DFT results

r2SCAN+rVV10 predicts that rhombohedral InGeTe$_2$(10$\bar{1}$1) (R$\bar{3}$m) (outermost layer a half-occupied layer of Ge, subsurface Te) has a Ge surface-atom displacement along the outward normal, referenced to the slab center of -0.19 Å.

HSE06 predicts that triclinic Ge$_7$Si$_{25}$(010) (P1) (outermost layer Ge$_2$Si$_6$, subsurface Ge$_2$Si$_6$ and GeSi$_7$, from the bulk band edges) has a valence band maximum below the vacuum level of 5.17 eV.

r2SCAN with HSE06 band edges gives N on O's site in Y4Al2O9 (P21/c) (site 4e at 0.43 0.24 0.62) a (+3/+2) thermodynamic transition level above the valence band edge of 1.10 eV, a (+3/+2) thermodynamic transition level below the conduction band edge of 4.93 eV, a (0/-1) thermodynamic transition level above the valence band edge of 2.41 eV and a (0/-1) thermodynamic transition level below the conduction band edge of 3.63 eV.

HSE06 predicts that a Sn–H defect pair (Sn$_{\mathrm{Zn}}$–H$_{\mathrm{i}}$) in ZnO (remark: Sn_Zn–H_i(+3) is lower with its parts further apart) has a net magnetic moment of the defect with charge +3 of 0 μB.

r2SCAN+rVV10 gives orthorhombic Ba$_2$ZnAs$_2$(110) (Ibam) (outermost layer Ba, subsurface As) a Ba surface-atom displacement along the outward normal, referenced to the slab center of -0.21 Å.

r2SCAN with HSE06 band edges gives N on O's site in Na2UO2(P2O7) (Pna21) (site 4a at 0.04 0.53 0.78, in the growth that favours it most) a ΔH$_f$ (E$_F$ = E$_{VBM}$ + E$_g$/2) of 3.17 eV.

r2SCAN with HSE06 band edges predicts that Sn on In's site in InAlN2 (Pmc21) has a (+1/0) thermodynamic transition level above the valence band edge of 2.48 eV and a (+1/0) thermodynamic transition level below the conduction band edge of 0.03 eV.

HSE06 gives the (130) surface of Bi3AsS6 (Cmc21) (ending in 2 S over Bi, from the bulk band edges) an electron affinity (EA) of 3.73 eV.